Calculated properties

Formula & System & Theory & Remark & Log10 of the reaction probability per collision from the gas (300 °C, if the layer doesn't block it) \\
\hline
dissociation of adsorbed Ru(CO)$_4$ to adsorbed Ru(CO)$_3$ and CO on the Ru(0001) surface with NH preadsorbed at a coverage of 7.9 nm⁻² & periodic surface cell of 1.02 square nanometres & harmonic transition-state theory on r2SCAN+rVV10//rev-vdW-DF2 & the same calculation in rev-vdW-DF2 missed its lab check on clean surfaces' barriers; the layer rearranges into a higher form than its reference, and a lower one may exist; may be too fast, as any rise to the separated fragments isn't counted & 0.0 \\
loss of one O atom from adsorbed MoO$_2$I$_2$ to the Mo(321) surface, leaving MoOI$_2$* and O*, at a hydrogen precoverage of 10.8 atoms per nm² & periodic surface cell of 1.11 square nanometres & harmonic transition-state theory on rev-vdW-DF2 & this method missed its lab check on clean surfaces' barriers; the layer rearranges into a higher form than its reference, and a lower one may exist; may be too fast, as any rise to the separated fragments isn't counted & 0.0 \\
reaction Ir(CH2CHCHCH2)(Cp)* → Ir(Cp)* + CH2CHCHCH2* on Ir(211) precovered with 7.7 NH per nm² & periodic surface cell of 1.82 square nanometres & harmonic transition-state theory on r2SCAN+rVV10//rev-vdW-DF2 & the same calculation in rev-vdW-DF2 missed its lab check on clean surfaces' barriers; the barrier may be too high, as the path starts above the reactants' lowest state; any barrier to entering the layer is left out; may be too fast, as any rise to the separated fragments isn't counted & 0.0 \\